DFT results

We ran PET-OMAD-S (machine-learned potential) on Ta₄Nb₃ [R3̄m] and found that its G_VRH is 20.16 GPa, its Young's modulus (Voigt–Reuss–Hill average) is 58.06 GPa, its elastic stiffness c11 is 188.0 GPa, its elastic stiffness c12 is 149.0 GPa, its elastic stiffness c13 is 147.7 GPa and its elastic stiffness c33 is 188.8 GPa. When ZnIn3PTe3Se [P1] is calculated with PET-MAD-S 1.6 (machine-learned potential), the G_VRH is 20.25 GPa, the Young's modulus (Voigt–Reuss–Hill average) is 50.41 GPa, the ω_max(Γ) of the simulation cell is 316.6 cm-1, the excess enthalpy over a mechanical mixture of P1 ZnIn₃PTe₄ and P1 ZnIn₃PSe₄ is 4.176 meV per atom, the Hill-averaged Poisson ratio is 0.245 and the longitudinal wave velocity of the polycrystalline aggregate is 3.325 km s⁻¹. When Sr₆SnO₈ [Fm3̄m] is calculated with rigid-ion Morse (force field), the G_VRH is 41.50 GPa, the Young's modulus (Voigt–Reuss–Hill average) is 104.3 GPa, the elastic stiffness c11 is 142.1 GPa, the elastic stiffness c12 is 36.25 GPa, the elastic stiffness c44 is 35.26 GPa and the Hill-averaged Poisson ratio is 0.257. We ran MACE-MPA-0 (machine-learned potential) on YAgZnAl₂ [I4mm] and found that its G_VRH is 35.40 GPa, its Young's modulus (Voigt–Reuss–Hill average) is 93.27 GPa, its elastic stiffness c11 is 107.6 GPa, its elastic stiffness c12 is 67.02 GPa, its elastic stiffness c13 is 72.85 GPa and its elastic stiffness c33 is 131.0 GPa. When La₆Sb₃SeS₂ [C2/m] is calculated with MACE-MPA-0 (machine-learned potential), the G_VRH is 34.44 GPa, the Young's modulus (Voigt–Reuss–Hill average) is 86.78 GPa, the ω_max(Γ) of the simulation cell is 186.9 cm-1, the excess enthalpy over a mechanical mixture of P4/mmm La₂SbSe and P4/mmm La₂SbS is -0.253 meV per atom, the Hill-averaged Poisson ratio is 0.260 and the longitudinal wave velocity of the polycrystalline aggregate is 4.209 km s⁻¹. When Ca₂AgIn [P4/mmm] is calculated with PET-MAD-S 1.6 (machine-learned potential), the G_VRH is 21.33 GPa, the Young's modulus (Voigt–Reuss–Hill average) is 54.31 GPa, the elastic stiffness c11 is 58.65 GPa, the elastic stiffness c12 is 24.29 GPa, the elastic stiffness c13 is 34.38 GPa and the elastic stiffness c33 is 56.43 GPa. When Li₄CuNI₂ [Immm] is calculated with PBEsol, the G_VRH is 16.46 GPa, the Young's modulus (Voigt–Reuss–Hill average) is 42.25 GPa, the Hill-averaged Poisson ratio is 0.283, the longitudinal wave velocity of the polycrystalline aggregate is 3.761 km s⁻¹ and the polycrystalline transverse sound velocity is 2.068 km s⁻¹. We ran MACE-MPA-0 (machine-learned potential) on Mn₂Ge₂STe₃ [R3m] (remark: not the ground state) and found that its G_VRH is 19.19 GPa, its Young's modulus (Voigt–Reuss–Hill average) is 50.68 GPa, its elastic stiffness c11 is 76.90 GPa, its elastic stiffness c12 is 29.62 GPa, its elastic stiffness c13 is 35.24 GPa and its elastic stiffness c33 is 70.25 GPa. When Ga₄BSb₅ [I4̄] is calculated with PET-MAD-S 1.6 (machine-learned potential), the G_VRH is 38.25 GPa, the Young's modulus (Voigt–Reuss–Hill average) is 93.85 GPa, the elastic stiffness c11 is 99.82 GPa, the elastic stiffness c12 is 31.51 GPa, the elastic stiffness c13 is 39.56 GPa and the elastic stiffness c33 is 94.17 GPa. When MgMoAu₂ [P4/mmm] is calculated with PET-OMAD-S (machine-learned potential), the G_VRH is 57.64 GPa, the Young's modulus (Voigt–Reuss–Hill average) is 153.6 GPa, the elastic stiffness c11 is 207.4 GPa, the elastic stiffness c12 is 114.6 GPa, the elastic stiffness c13 is 133.8 GPa and the elastic stiffness c33 is 192.7 GPa. When WMoPtAl [F4̄3m] is calculated with EAM (force field), the G_VRH is 55.87 GPa, the Young's modulus (Voigt–Reuss–Hill average) is 152.8 GPa, the elastic stiffness c11 is 245.2 GPa, the elastic stiffness c12 is 165.4 GPa, the elastic stiffness c44 is 70.01 GPa and the Hill-averaged Poisson ratio is 0.367. We ran LDA on Ga₄Sn₂TeS [I4̄] and found that its G_VRH is 27.70 GPa, its Young's modulus (Voigt–Reuss–Hill average) is 70.48 GPa, its ω_max(Γ) of the simulation cell is 255.3 cm-1, its Hill-averaged Poisson ratio is 0.272, its longitudinal wave velocity of the polycrystalline aggregate is 4.060 km s⁻¹ and its polycrystalline transverse sound velocity is 2.271 km s⁻¹. When NaCaBN₂ [I4̄m2] is calculated with PET-OMAD-S (machine-learned potential), the G_VRH is 11.36 GPa, the Young's modulus (Voigt–Reuss–Hill average) is 31.89 GPa, the elastic stiffness c11 is 80.55 GPa, the elastic stiffness c12 is 51.25 GPa, the elastic stiffness c13 is 39.02 GPa and the elastic stiffness c33 is 78.16 GPa. We ran rVV10 on Cu2SnBr6 [R-3] and found that its G_VRH is 8.91 GPa, its Young's modulus (Voigt–Reuss–Hill average) is 23.37 GPa, its elastic stiffness c11 is 45.96 GPa, its elastic stiffness c12 is 19.43 GPa, its elastic stiffness c13 is 9.43 GPa and its elastic stiffness c33 is 27.21 GPa. When Ba₃GeO₅ [P4̄3m] is calculated with MACE-MPA-0 (machine-learned potential), the G_VRH is 24.61 GPa, the Young's modulus (Voigt–Reuss–Hill average) is 65.85 GPa, the elastic stiffness c11 is 91.46 GPa, the elastic stiffness c12 is 55.81 GPa, the elastic stiffness c44 is 30.55 GPa and the Hill-averaged Poisson ratio is 0.338. When LuOF [Pnma] is calculated with PBEsol, the G_VRH is 56.30 GPa, the Young's modulus (Voigt–Reuss–Hill average) is 146.4 GPa, the Hill-averaged Poisson ratio is 0.300, the longitudinal wave velocity of the polycrystalline aggregate is 4.665 km s⁻¹ and the polycrystalline transverse sound velocity is 2.492 km s⁻¹.